Calculated properties

Nb2WMo4 [R3m], Mn substituting for Mo (next to 4 Mo and 4 Nb), 1 in 16
functional: DFT (r2SCAN)
remark: doubtful: a missing or small moment may come from starting with too little spin, or none
ΔE_sub: 0.90 eV

Sr2HgPBi [P-1, no. 2], As substitutional on Bi, on 1 of 6 sublattice sites
functional: SevenNet-0 (machine-learned potential)
ΔE_sub: -0.35 eV